First-principles data

formula & symmetry & system & functional & remark & result \\
\hline
Si-rich a-SiN:H (13% H) containing one added La atom & - & mean over cells' lowest sites & PBEsol on r2SCAN geometries & not checked against measurements; the glass is a bond-switching model & transition level ε(3+/+) measured from the VBM 0.17 eV \\
the reaction Ni(CH2CHCH2)2* → Ni(CH2CHCH2)* + CH2CHCH2* on Ni-terminated δ-Ni2Si(100) (axes b < a < c) precovered with 6.7 CH3 per nm² & - & 1.05 nm² cell & RPBE//rev-vdW-DF2 & the layer rearranges into a higher form than its reference, and a lower one may exist; DFT didn't follow the whole path & apparent activation energy relative to the gas-phase reactant 3.05 eV \\
monoclinic HfO2 & P21/c & Se on O's site, charge +3, spin 1/2, on the O site with 3 Hf at a mean 2.08 Å, about C1 symmetry, nucleus: Hf with 6 O at 2.00 to 2.30 Å and 1 Se at 2.55 Å, 2.55 Å from the atom with the most spin & PBEsol on HSE06 geometries & this charge is never the stable one & spin-up minus spin-down electron count in the atom's Voronoi cell 0.005 electrons \\
H_i in the interfacial region of Si$_2$N$_2$O on Si(001) & - & 0.4 Å into the amorphous Si2N2O from interface 2, bonded to 1 N at charge +1, bonded to 1 N at charge -1 & HISS & one site in one model; one charge is only metastable; the H stays a proton, with its electrons on the stack's own atoms; the same calculation in HSE06 missed its lab check & E(+1/0) − E$_V$, with E$_V$ of Si 2.08 eV; E(+1/-1) − E$_V$, with E$_V$ of Si 1.67 eV \\
short-circuited Pd(001)/PbZr$_{0.5}$Ti$_{0.5}$O$_3$(001)/Pd(001) capacitor with a tetragonal P4mm film & - & 17 cation planes thick, ending in (Zr,Ti)O2, ordered alloy, fcc Pd strained to fit the film, abrupt single-domain model, planes counted from the interface that the polarization points away from & r2SCAN+rVV10 & not checked against measurements & DOS at the Fermi level in cation layer 1 0.046 per eV per cation; DOS at the Fermi level in cation layer 2 0.0052 per eV per cation; DOS at the Fermi level in cation layer 3 0.0010 per eV per cation; DOS at the Fermi level in cation layer 4 0.00021 per eV per cation; DOS at the Fermi level in cation layer 5 2.3e-05 per eV per cation; DOS at the Fermi level in cation layer 6 1.4e-05 per eV per cation \\
aqueous SiH(SiH$_3$)$_2$-H + H2O reaction (Si-H cleavage, Si cluster model) & - & 6 further explicit waters, in pure water, associative path & r2SCAN-D4/SMD//B3LYP-D4 & this method missed its lab check & ΔG‡ at 25 °C (maximum rise in G from the reactants or any prior minimum) 94.5 kJ mol⁻¹; log10 of the Eyring rate constant per bond (s⁻¹) in pure water at 25 °C -3.8 \\
amorphous ternary oxide containing indium and gallium in a mole ratio of 1 to 2 & - & 11 O atoms (those within 4 Å of the defect) at interstitial H (charge -1; as H on metal; nearest metals Ga at 1.8 Å, In at 2.0 Å, In at 2.1 Å, Ga at 3.0 Å and Ga at 3.6 Å) & r²SCAN & not checked against measurements; a learned potential made the glass; usually not the lowest form at this charge; without the cell's charged background, about 0.2 eV higher per unit of positive charge & average initial-state O 1s BE shift vs. the same atoms in the defect-free cell -0.04 eV \\
corundum (aluminum(III) oxide) & - & Pb substituting for Al (Pb$_\text{Al}$), charge 0, spin 1/2, about C3 symmetry, nucleus: O with 3 Al at 1.84 to 1.96 Å and 1 Pb at 2.33 Å, 2.33 Å from the atom with the most spin, mean of 3 alike & HSE06 & - & PAW-sphere p spin population of the atom 0.036 electrons \\